At the r2SCAN meta-GGA level, ZrSiO (1 0 0) (P4/nmm, No. 129) shows a surface energy of 1.19 J/m2. At the r2SCAN meta-GGA level, VZnBiCaO₆ (0 3 1) (Ama2, No. 40) shows a surface energy of 0.56 J/m2. At the r2SCAN+rVV10 level, chalcopyrite BeSiSb₂ (0 0 1) shows a surface energy of 1.08 J/m2. According to r2SCAN meta-GGA, Pd₆Ba₉O₂ (02-21) (R-3, No. 148) has a surface energy of 0.50 J/m2. According to r2SCAN+U, Fe₂La₂BaO₇ (1 1 3) (P4₂/mnm, No. 136) has a surface energy of 1.18 J/m2. At the r2SCAN meta-GGA level, the (010) surface of Na3SnGe2P3 (Cm) shows a surface energy of 0.70 J/m2. According to r2SCAN meta-GGA, V₂TiO₇ (1 1 -1) (C2, No. 5) (remark: may be polar) has a surface energy of 0.66 J/m2. According to r2SCAN meta-GGA, Ga₅AlB₆O₁₈ (10-13) (P-3, No. 147) has a surface energy of 1.19 J/m2. According to r2SCAN meta-GGA, the (31-4) surface of Al2TiO5 (Cc) has a surface energy of 1.71 J/m2. According to r2SCAN meta-GGA, Ni₂Mg₃ (1 0 2) (P4/mbm, No. 127) (no spin) has a surface energy of 1.13 J/m2. At the r2SCAN meta-GGA level, Zn₂O₂H₂ (1 2 0) (Pmn2₁, No. 31) shows a surface energy of 0.76 J/m2. At the r2SCAN meta-GGA level, AlGa₂Hf (1 1 1) (P4/mmm, No. 123) shows a surface energy of 0.75 J/m2. According to r2SCAN meta-GGA, Ir₂Si (0 1 1) (Pnma, No. 62) has a surface energy of 2.33 J/m2. At the r2SCAN+D4 level, the (0001) surface of SbSe (R-3m) shows a surface energy of 0.16 J/m2. According to r2SCAN meta-GGA, the (110) surface of RhGeP (Pmn21) has a surface energy of 1.18 J/m2. According to r2SCAN meta-GGA, the (30-1) surface of TiTaVIr3Ge2Bi (Cm) (remark: may be polar) has a surface energy of 1.81 J/m2. At the r2SCAN+rVV10 level, Hf₂InLiS₆ (0 0 1) (I4₁/amd, No. 141) shows a surface energy of 0.62 J/m2. At the r2SCAN meta-GGA level, TaZr₂HfC₂N₂ (0 2 1) (Cmmm, No. 65) shows a surface energy of 1.72 J/m2. At the r2SCAN meta-GGA level, Pd₄Sb (0 0 1) (C2/m, No. 12) shows a surface energy of 1.06 J/m2. According to r2SCAN meta-GGA, the (10-11) surface of Be5Se3F10 (R-3) (remark: perhaps lowered by a distortion) has a surface energy of 0.41 J/m2. At the r2SCAN+rVV10 level, Cd₂GeTe₄ (0 0 1) (I-4, No. 82) shows a surface energy of 0.47 J/m2. According to r2SCAN meta-GGA, Cu₃Bi₂LaO₃S₃ (3 0 2) (Pmmn, No. 59) has a surface energy of 0.62 J/m2. According to r2SCAN+rVV10, the (010) surface of Cu2SiTe2Se (Cmc21) has a surface energy of 0.41 J/m2. At the r2SCAN meta-GGA level, Ga₅Os₂Si (0 0 1) (Cmm2, No. 35) shows a surface energy of 1.37 J/m2.